Calculated properties

| Formula | Symmetry | Case | Method | Remark | Result |
|---|---|---|---|---|---|
| Se4 Sn5 Te1 | C2/m | negative charge carriers (e⁻) | r2SCAN + SOC | The undoped crystal's own electrons and holes change the coefficient by 10 μV/K or more up to 10¹⁸ per cm³ at 300 K, up to 10¹⁹ at 600 K and up to 10²⁰ at 900 K, and the second set's often at heavier doping and lower temperature too. Those values hang on the gap, and on giving electrons and holes the same relaxation time. r2SCAN usually makes a gap too narrow. HSE06 gives these bands a gap of 0.14 eV | Seebeck coefficient α for a doping density of 1e+21/cm³ at room temperature -34 uV/K |
| B2 Ir3 Sm1 | P6/mmm | free holes | DFT-HSE06 | - | Seebeck coefficient α for a doping density of 1e+18/cm³ at room temperature -5 uV/K; Seebeck coefficient α for a doping density of 1e+19/cm³ at room temperature -5 uV/K; Seebeck coefficient α for a doping density of 1e+20/cm³ at room temperature -5 uV/K; Seebeck coefficient α for a doping density of 1e+21/cm³ at room temperature -4 uV/K |
| Mo3 Se6 Te2 W1 | P3m1 | free holes | HSE06 + SOC | - | Seebeck coefficient α for a doping density of 1e+21/cm³ at room temperature 25 uV/K |
| Bi1 Se3 Te1 | P21/m | negative charge carriers (e⁻) | r2SCAN + SOC | The undoped crystal's own electrons and holes change the coefficient by 10 μV/K or more up to 10²¹ per cm³ at 300 K, up to 10²¹ at 600 K and up to 10²¹ at 900 K, and the second set's often at heavier doping and lower temperature too. Those values hang on the overlap, and on giving electrons and holes the same relaxation time. r2SCAN can close a real gap. HSE06 gives these bands no gap | Seebeck coefficient α for a doping density of 1e+18/cm³ at room temperature 0 uV/K; Seebeck coefficient α for a doping density of 1e+19/cm³ at room temperature 0 uV/K; Seebeck coefficient α for a doping density of 1e+20/cm³ at room temperature -1 uV/K; Seebeck coefficient α for a doping density of 1e+21/cm³ at room temperature -3 uV/K |